compound  symmetry  case  theory  remark  result
NaSr<sub>2</sub>O<sub>6</sub>At  Fm-3m  -  PBEsol  -  optical birefringence (extraordinary minus ordinary) 0.000
MnCoTe<sub>2</sub>  P-4m2  2D sheet, 1L  rVV10  -  heat of formation 0.09 eV/atom
Mg<sub>4</sub>NiCu (101) surface  P4/mcc  film thickness 8.0 Å  r2SCAN  -  surface formation energy 1.09 J m-2
RuBiAs  P2<sub>1</sub>/c  -  r2SCAN  -  volume per atom 21.2 Å³ per atom
TiSn<sub>3</sub>S<sub>4</sub>Te<sub>4</sub>  C2/m  neutral tellurium interstitial (Te<sub>i</sub>), 36-atom cell, chemical potentials of the pure elements  PET-OMAD-S (machine-learned potential)  -  ΔE<sub>f</sub> 1.03 eV
FeAl<sub>6</sub>  Cmcm  hafnium atom occupying an aluminum lattice site (Hf<sub>Al</sub>) (site 2 of 3), 1 in every 24 substituted  vdW-DF3-opt1  -  mean density of states in a window of roughly ±0.4 eV centred on E<sub>F</sub> 0.364 states/eV per atom
Zr<sub>2</sub>Ta<sub>2</sub>WC<sub>5</sub>  C2/m  neutral zirconium-site vacancy (V<sub>Zr</sub>), supercell size: 30 atoms  HSE12s  -  mean density of states in a window of roughly ±0.4 eV centred on E<sub>F</sub> 0.240 states/eV per atom
niobium oxydibromide (NbOBr<sub>2</sub>)  P-1  2D sheet, 1L  HSE06+D3(BJ)  -  calculated E<sub>gap</sub> 1.85 eV
ilmenite-type sodium manganese trichloride (10-11) surface  -  film thickness 21.6 Å  HSE12s  -  magnetization M 1.00 μ_B/atom
Ni<sub>4</sub>Au<sub>3</sub>In<sub>3</sub>  P2/m  -  HSE06  -  calculated E<sub>gap</sub> 0.00 eV
Co<sub>3</sub>PtAl<sub>4</sub>  P4/mmm  -  r²SCAN+SOC  -  mean density of states in a window of roughly ±0.4 eV centred on E<sub>F</sub> 0.456 states/eV per atom
SnSb<sub>3</sub>Te<sub>6</sub>  Cm  2D sheet, 1L  rVV10  -  electron work function 5.07 eV
monoclinic distrontium silicate  -  copper atom occupying a silicon lattice site (Cu<sub>Si</sub>), 1 in every 4 substituted  PBEsol  -  energy of substitution 9.83 eV
Mg5ZnIn2  C2/m  -  r²SCAN+SOC  -  mean density of states in a window of roughly ±0.4 eV centred on E<sub>F</sub> 0.361 states/eV per atom
Sr2Pt3AuGe4  P-4m2  neutral Pt vacancy (4-fold site), 30-atom cell, from the pure elements  r2SCAN  -  ΔE<sub>f</sub> 1.11 eV
Mn7VB8  C2  close pair  r²SCAN+rVV10  -  mean density of states in a window of roughly ±0.4 eV centred on E<sub>F</sub> 0.387 states/eV per atom; spin polarization P close to the Fermi level 12.91 %; net spin magnetic moment per cell 29.98 μ_B; highest spin moment of any atom 2.371 μ_B
Rb<sub>2</sub>PBr<sub>5</sub>  -  (100) surface slab, roughly 12 angstroms thick, using the ordered phase's crystallographic axes  LDA  -  electron affinity χ 3.66 eV
vysotskite (palladium(II) sulfide)  P4<sub>2</sub>/m  magnesium atom occupying a palladium lattice site (Mg<sub>Pd</sub>) (site 2 of 3), 1 in every 16 substituted  HSE06  -  a 6.509 angstrom; c-axis lattice parameter 6.592 angstrom; average distance from the dopant site to its 4 nearest neighbors 2.481 angstrom; volumetric strain based on volume per atom 1.398 %
Mn<sub>2</sub>IrN (11-20) surface  P-6m2  film thickness 9.2 Å  HSE06  doubtful: it includes the strain energy of another functional's geometry  surface formation energy -2.12 J m-2
Ti<sub>6</sub>N<sub>2</sub>O  P-31m  -  PBEsol  -  mean density of states in a window of roughly ±0.2 eV centred on E<sub>F</sub> 0.921 states/eV per atom; C<sub>11</sub> 388.9 GPa; C<sub>12</sub> 78.20 GPa; C<sub>13</sub> 94.02 GPa; C<sub>33</sub> 395.6 GPa; C<sub>44</sub> 21.92 GPa
BaZnTiSe4  P4/nbm  (100) surface, 12.2 Å film  HSEsol+SOC  -  E<sub>vac</sub> − E<sub>VBM</sub> 6.38 eV
Cs3Na3As2  R-3m  -  r²SCAN0  -  calculated E<sub>gap</sub> 1.53 eV
Au2Cu8Si  C2/m  (100) surface, 12.7 Å film  HSE06  -  mean density of states in a window of roughly ±0.2 eV centred on E<sub>F</sub> 0.242 states/eV per atom
Y<sub>4</sub>PtZn<sub>2</sub>Al (11-20) surface  R-3m  film thickness 9.9 Å  r2SCAN  -  mean density of states in a window of roughly ±0.2 eV centred on E<sub>F</sub> 0.698 states/eV per atom